Simulation summary

compound & space group & case & theory & result \\
\hline
NbWMo(100) surface & C2/m & film 7.8 angstroms in thickness & r²SCAN+SOC & density of states within about 0.2 eV of the Fermi energy 0.857 states/eV per atom \\
Ru$_{3}$AuAl$_{4}$ & Pmmm & Al-site Ga (Ga$_{\mathrm{Al}}$) (next to 6 Al and 8 Ru), 1 in every 16 substituted & DFT (PBEsol) & substitution energy E$_{sub}$ 0.71 eV \\